Within DFT-r2SCAN, PaMnCoSi2 (P4/nmm, tetragonal) is found to have a theoretical density of 8.78 g/cc, an energy relative to competing phases of 1 meV per atom, a cohesive energy per atom of 5.33 eV atom⁻¹ and a DOS at E_F of 0.20 per eV per atom.
AuSnF3 (P21) was studied in r2SCAN+rVV10, where its theoretical density equals 7.97 g/cc, its energy relative to competing phases equals 60 meV per atom, its cohesive energy per atom equals 4.04 eV atom⁻¹ and its DOS at E_F equals 0.07 per eV per atom.
Within DFT-r2SCAN, KCo2N2 (I4/mcm, tetragonal) is found to have a theoretical density of 3.64 g/cc, an energy relative to competing phases of 95 meV per atom, a cohesive energy per atom of 4.01 eV atom⁻¹ and a DOS at E_F of 0.14 per eV per atom.
Within r2SCAN+U, Mn2MoF7 (C222_1, orthorhombic) is found to have a theoretical density of 4.19 g/cc and an energy relative to competing phases of 22 meV per atom.
ordered Ba0.5Ca0.5PbSn (R-3m, rhombohedral) was studied in DFT-r2SCAN, where its theoretical density equals 6.48 g/cc, its cohesive energy per atom equals 3.27 eV atom⁻¹ and its DOS at E_F equals 0.053 per eV per atom.
Mn3Cu (P4/nmm, tetragonal) was studied in DFT-r2SCAN, where its theoretical density equals 6.90 g/cc, its energy relative to competing phases equals 11 meV per atom, its cohesive energy per atom equals 3.47 eV atom⁻¹ and its DOS at E_F equals 0.39 per eV per atom.
WFeC (Pnma) was studied in DFT-r2SCAN, where its theoretical density equals 13.41 g/cc, its cohesive energy per atom equals 6.53 eV atom⁻¹ and its DOS at E_F equals 0.40 per eV per atom.
Hf4Mn3Co2Ga3 (C2/m, monoclinic) was studied in DFT-r2SCAN, where its theoretical density equals 10.74 g/cc, its energy relative to competing phases equals 88 meV per atom, its cohesive energy per atom equals 4.77 eV atom⁻¹ and its DOS at E_F equals 0.52 per eV per atom.